Compound & Case & Theory & Remark & Mean length of the stretching bonds [Å] \\
\hline
α-cristobalite SiO2(101) slab bearing 4.9 single silanols (≡Si-OH) per square nanometer of surface & band of the C-C stretch of CH bonded to two C and Hf (mixed with the bend of CH bonded to two C and Hf; the higher in wavenumber of 2 such; 4 modes per cell) at the reacting site after the step O-Hf(C5H5)2Cl* + H2O → O-Hf(C5H5)2(OH)* + HCl (earlier: HfCp2Cl2 binds at O-H and loses Cl as HCl), cell area 1.6 nm² & rev-vdW-DF2 & the product may have lower forms & 1.421 \\